{"formula": "GaN", "case": "Ga_N defect, charge +1, spin 3/2, about C3v symmetry, nucleus: Ga with 4 Ga at 2.33 to 2.34 Å, part of the defect and with the most spin", "xc": "DD-PBE0 on HSE06 geometries", "remark": "the isotropic part lacks core polarization", "A_iso(⁶⁹Ga) [MHz]": -121, "⁶⁹Ga anisotropic hyperfine parameter b (A∥ = a + 2b) [MHz]": 0.13}
{"formula": "β-Ga2O3", "sg": "C2/m", "case": "V_Ga defect, charge +1, spin 1, on the Ga site with 4 O at a mean 1.84 Å, about C1 symmetry, nucleus: Ga with 5 O at 1.88 to 2.05 Å, part of the defect, 3.5 Å from the atom with the most spin", "xc": "HSE06", "remark": "a lower, rearranged state exists; the state is in doubt; the isotropic part lacks core polarization", "A_iso(⁶⁹Ga) [MHz]": -2.98, "⁶⁹Ga anisotropic hyperfine parameter b (A∥ = a + 2b) [MHz]": 0.39}